Computed values

According to r2SCAN+rVV10, tetragonal GdOBr [P4/nmm] (T = 600 K) has a third-order anharmonic force in classically sampled thermal configurations as a percent of the harmonic force of 20, a percent 4-phonon contribution to τ⁻¹ of heat-carrying phonons of 16 and a wave-like tunneling share of κ_L in percent of 5.

According to r2SCAN, orthorhombic ZnBaO₂ [Cmcm] has a highest infrared-active longitudinal optical mode frequency of 661 1/cm.

At the r2SCAN level, orthorhombic ScB₂C₂ [Pbam] shows a calculated band gap E_g of 0.00 eV.

According to r2SCAN+rVV10, tetragonal AcPb₂NaSe₄ [I4/mmm] has a sodium phonon band centre of 136 1/cm, a lead phonon band centre of 57 1/cm, an actinium phonon band centre of 82 1/cm and a selenium phonon band centre of 110 1/cm.